Crystal & Symmetry & System & Method & Remark & Result \\
\hline
Ba2HgPSb & P-1 & - & r2SCAN & - & a 4.726 Å; lattice constant b 8.033 Å; unit-cell edge length c 9.912 Å \\
ordered Cu$_2$MgSi$_{0.5}$Ge$_{0.5}$Se$_2$S$_2$ & Amm2 & - & PBEsol & - & volume per atom 20.3 A^3/atom \\
indium gallium aluminum phosphide (InGa$_2$Al$_3$P$_6$) & P3m1 & neutral indium-site vacancy, 48-atom cell & PBEsol & doubtful & theoretical widest gap in the density of states around E$_F$ 0.664 eV \\
Si$_7$Ge$_4$Sn$_3$ & Cm & neutral tin-on-silicon antisite (site 5 of 7), 42-atom cell, from the pure elements & PBEsol & - & formation energy E$_f$ 0.27 eV \\
scandium manganese arsenide (Sc$_6$MnAs$_2$) & P-62m & (10-10) face, 18.7 Å film & HISS & - & DOS within ~0.2 eV of E$_F$ 0.469 states/eV per atom \\
Ag4Cu & P4/nmm & (110) surface, 8.1 Å film & r2SCAN+D3(BJ) & - & WF 4.27 eV \\
lithium thallium fluoride (LiTl$_4$F$_5$) & I4/m & fluorine-site sulfur (2-fold site), 1 in 15 & PBEsol & - & energy of substitution 4.96 eV \\
Ti3Ru & Immm & (100) surface, 9.2 Å film & optB88-vdW & - & DOS within ~0.2 eV of E$_F$ 1.358 states/eV per atom \\
Nb-Pd-In compound Nb$_{12}$Pd$_3$In & Pmmm & neutral niobium-site vacancy (site 1 of 5), 32-atom cell & r2SCAN & - & average outward breathing displacement of the defect's nearest neighbours -0.020 Å; largest host-atom relaxation distance 0.100 Å \\
ordered SbSe$_{0.5}$S$_{1.5}$ & Cm & - & PET-OMat-S+D3(BJ) (machine-learned potential) & - & E$_{form}$ -0.30 eV per atom \\
TiCo5 & Cm & - & PBEsol & - & magnetic moment per atom 0.85 μB/atom \\
barium iridium germanide (BaIrGe) & P2$_1$3 & - & r2SCAN & - & a 6.759 Å \\
zirconium niobium nitride (ZrNb$_2$N$_3$) & R32 & neutral zirconium-site vacancy, 48-atom cell, from the pure elements & HSE06 & doubtful: it includes the strain energy of another functional's geometry & formation energy E$_f$ 3.10 eV \\
SnSSe & P6$_3$mc & ultrathin sheet, 4 layers & r2SCAN+D3(BJ) & - & ⟨d$_{NN}$⟩ 2.627 Å; thickness between the outermost atoms 21.41 Å; mean interlayer spacing ⟨d⟩ 6.125 Å \\
In$_3$Ga$_3$PAs$_5$ & Pm & neutral gallium-site vacancy (site 1 of 3), 24-atom cell & r2SCAN & - & average outward breathing displacement of the defect's nearest neighbours -0.194 Å; largest host-atom relaxation distance 0.392 Å \\
ordered Mg$_{0.75}$Zn$_{0.25}$Ga & P-1 & neutral oxygen interstitial, 32-atom cell, from the pure elements & PBEsol & - & formation energy E$_f$ -3.73 eV \\
GaAl$_5$P$_3$Sb$_3$ & Pmm2 & - & LAK & doubtful: it includes the strain energy of another functional's geometry & E$_{form}$ -0.42 eV per atom \\
MgCu$_2$SiSTe$_3$ & Cm & - & HSE06 & - & E$_{form}$ -0.49 eV per atom \\
Ta-In compound Ta$_3$In & - & (110)-cut slab, about 7 Å thick, with Cd for the outermost In & HSE06 & - & WF 4.79 eV \\
GaBPAs & R3m & neutral boron-on-arsenic antisite, under -1.2% of biaxial strain in the (0001) plane (on the ordered crystal's own axes), 28-atom cell, from the pure elements & HSE06 & doubtful: it includes the strain energy of another functional's geometry & formation energy E$_f$ 3.40 eV \\
Pd3Ni & P63/mmc & (0001) surface, 8.8 Å film & PBEsol & - & WF 5.28 eV \\
lanthanum tin oxide (La$_2$Sn$_2$O$_7$) & Fd-3m & tin-site cadmium, 1 in 8 & vdW-DF-C09 & - & net spin magnetisation per cell 2 Bohr magnetons; highest spin magnetic moment among all atomic sites 0.223 Bohr magnetons \\
ordered Cd$_{0.6}$Hg$_{0.4}$S$_{0.4}$Te$_{0.6}$ (010) & Cm & 6.6 Å film & MS1 & - & ionization potential 5.43 eV \\
BaPtPd2Ga4 & R-3m & - & r2SCAN & - & DOS within ~0.4 eV of E$_F$ 0.354 states/eV per atom \\
Bi$_2$InO$_4$F & C2/m & - & PBEsol & - & speed of sound (shear waves, polycrystal) 1.726 km s⁻¹; θ$_D$^el 241.2 K \\
Ti-W-Ru-Co compound TiWRu$_3$Co$_3$ & P4mm & - & HSE06 & - & DOS within ~0.4 eV of E$_F$ 0.658 states/eV per atom \\
Bi$_2$AsTe (10-10) & R-3m & 6.5 Å film & HSE06 & - & theoretical energy band gap 0.00 eV \\
NiZn6 & Cmcm & neutral Zn vacancy (next to 2 Ni and 7 Zn), 28-atom cell & r2SCAN+rVV10 & - & DOS within ~0.4 eV of E$_F$ 0.298 states/eV per atom \\
tungsten oxide (WO$_3$) & Pbcn & tungsten-site ruthenium, 1 in 8 & r2SCAN & - & net spin magnetisation per cell 2 Bohr magnetons \\
molybdenum tin sulfide (Mo$_2$SnS$_6$) & P3m1 & neutral sulfur-site vacancy (site 4 of 6), 36-atom cell & r2SCAN+rVV10 & doubtful & net spin magnetisation per cell 0.125 Bohr magnetons; highest spin magnetic moment among all atomic sites 0.043 Bohr magnetons \\
Ti$_3$Fe$_5$RuSi$_2$Ge & Cm & - & PBEsol & - & speed of sound (shear waves, polycrystal) 4.328 km s⁻¹; θ$_D$^el 631.0 K \\
calcium gold aluminum silicide (Ca$_2$Au$_3$Al$_4$Si$_2$) & Cmmm & - & MACE-MPA-0 (machine-learned potential) & - & minimum optical phonon frequency ω$_{min}$ at the Γ point (imaginary modes negative) 53.14 cm-1 \\